Computed values

According to vdW-DF-cx, IrNiCu2 (C2/m) has a calculated band gap of 0.0 eV.

At the B1WC level, MgCuAlTe3 (Cm) shows a calculated band gap of 1.9 eV.